{"formula": "pristine Mo(110)", "case": "band of the rock of CH3 bonded to Si (mixed with the rock of CH3 bonded to Mo and Si; the lower in wavenumber of 2 such; one mode per cell) at the reacting site before the step F* + SiMe3* → SiMe3F (earlier: SiMe3F dissociates at its bond to F), simulation cell of 1.1 nm²", "xc": "r²SCAN+rVV10", "remark": "not checked against measurements", "surface-normal component of the infrared intensity per cell [km/mol]": 1.2}
{"formula": "gaseous Al(SiH3)Cl", "case": "name: chloro(silyl)aluminium", "xc": "binary-encounter-Bethe (BEB) theory on G0W0 levels//ωB97X-D3(BJ)", "remark": "not checked against measurements", "electron-impact ionisation rate coefficient for Maxwellian electrons at kT = 2 eV [m³/s]": 6.1e-16, "electron-impact ionisation rate coefficient for Maxwellian electrons at kT = 3 eV [m³/s]": 4e-15, "electron-impact ionisation rate coefficient for Maxwellian electrons at kT = 5 eV [m³/s]": 2.3e-14, "electron-impact ionisation rate coefficient for Maxwellian electrons at kT = 10 eV [m³/s]": 1e-13}
{"formula": "GaN (P63mc) with Hf on 2.78% of the Ga sites (1.2×10²¹ cm⁻³)", "case": "periodic array of neutral dopants, at the undoped r2SCAN lattice, no spin-orbit coupling", "xc": "TASK on r²SCAN geometries", "remark": "the same calculation in HSE06 missed its lab check", "Burstein–Moss shift of the undoped host at the same electron concentration in the rigid-band approximation [eV]": 1.516, "optical effective mass m*_opt from rigidly filling the undoped host's conduction band with as many electrons [m₀]": 0.445, "unscreened plasma energy of the undoped host in the rigid-band approximation at the same electron concentration [eV]": 1.95}
{"formula": "ferroelectric orthorhombic hafnium oxide", "case": "Ta on the Hf site complexed with Y on the Hf site (Ta_Hf–Y_Hf), charge -1, spin 1/2, about C1 symmetry, nucleus: Hf with 7 O at 2.04 to 2.24 Å, 3.47 Å from the atom with the most spin", "xc": "DD-PBE0 on HSE06 geometries", "remark": "hardly checked against measurements for such a metal; the electron may be partly the host's own; the isotropic part lacks core polarization", "A_iso(¹⁷⁷Hf) [MHz]": 10.5, "¹⁷⁷Hf anisotropic hyperfine parameter b (A∥ = a + 2b) [MHz]": -0.32}
{"formula": "SnS2", "sg": "P-3m1", "case": "1T polytype, in tension along [10-10], other stresses relaxed", "xc": "r²SCAN+rVV10", "d(Sn–S) of the most stretched bond at tensile strain ε = 12.5% [Å]": 2.805}
{"formula": "reaction Rh(EtCp)(cod)* → Rh(cyclo[CH2CH2CHCHCH2CHCHCH])(EtCp)* + H* on Rh(111)", "case": "cod: 1,5-cyclooctadiene", "xc": "harmonic transition-state theory on rev-vdW-DF2", "remark": "this method missed its lab check on barriers; an adsorbate's ring lies on the surface, and has nearly left its metal", "log10 of the backward rate constant in site⁻¹ s⁻¹ at 300 °C and unit coverages": -7.9}
{"formula": "polar orthorhombic (Pca21) Hf0.5Zr0.5O2 with Ba on 3.12% of the cation sites and compensating vacancies on 1.56% of the O sites", "case": "(001) film at -2% biaxial strain, one quasi-random Zr16Hf15BaO63 cell, uniform polarization reversal with the polar and spacer layers swapping roles", "xc": "LDA", "remark": "not checked against measurements", "polarization reversal barrier [meV per formula unit]": 71.0, "energy offset of the reversed-polarization state from the starting state, without dopant migration [meV per formula unit]": 38.1, "spontaneous polarization P_s (half the switched charge along c) [μC/cm²]": 57.0}
{"formula": "amorphous In-Ga-Zn oxide (In:Ga:Zn = 2:3:1)", "case": "12 O atoms (those within 4 Å of the defect) at an O vacancy (charge +2; the missing O was bonded to 2 In and 2 Ga; nearest metals Ga at 2.4 Å, In at 2.5 Å, Ga at 2.6 Å, In at 2.9 Å and In at 3.6 Å)", "xc": "r²SCAN", "remark": "not checked against measurements; a learned potential made the glass; without the cell's charged background, about 0.2 eV higher per unit of positive charge", "mean initial-state O 1s core-level shift (CLS) in binding energy vs. the same atoms without the defect [eV]": 0.39}
{"formula": "(101)-oriented alpha-cristobalite SiO2 with 4.9 Q3 Si-OH surface sites per nm²", "case": "band of the Si-O stretch of OH bonded to Si (mixed with the bend of OH bonded to Si; motion of the slab's own bonds; one mode per cell) at the reacting site before the step O-Hf(OMe)3* → O-HfH(OMe)2* + H2C=O (earlier: Hf(OMe)4 monomer binds at O-H and loses OMe as MeOH), simulation cell of 1.6 nm²", "xc": "PBEsol", "remark": "such values missed their lab check in r2SCAN+rVV10", "ν̃_harm [cm^-1]": 989}
{"formula": "pristine Ru(0001)", "case": "band of the umbrella of CH3 bonded to N (mixed with the antisymmetric deformation of CH3 bonded to N; 2 modes per cell) at the reacting site before the step NMe2* → MeN=CH2* + H* (earlier: NMe2 is adsorbed alone), simulation cell of 1.0 nm²", "xc": "r²SCAN+rVV10", "remark": "not checked against measurements", "surface-normal component of the infrared intensity per cell [km/mol]": 3.1}
{"formula": "interstitial O near the interface of HfO2/SiO2 on Si(110)", "case": "0.4 Å into the Si from interface 1, the upper (110) face of Si against SiO2, bonded to 2 Si at charge 0", "xc": "HSE06", "remark": "one site in one model; shallow levels aren't counted", "stable charge state throughout the Si band gap [e]": 0.00}
{"formula": "dimerized Si0.5Ge0.5(100)-(2×1) with all dimer atoms singly capped by chlorine", "case": "etch step (*Ge)(*Si)GeCl2 + H(g) → (*Si)GeHCl2 + *Ge• (H• breaking the Ge-Ge back bond; once the site has reacted with 1 Cl2), at a site with one Ge that starts bonded to Cl at 2.18, Cl at 2.27, Si at 2.44 and Ge at 2.52 Å, whose 2.52 Å bond breaks, 1.22 nm² cell", "xc": "r²SCAN+rVV10", "remark": "includes the strain of a crowded layer; one random arrangement of the alloy; other bonds change too", "μ_⊥(products adsorbed) − μ_⊥(initial surface) per cell, positive toward the vacuum [e Å]": 0.10}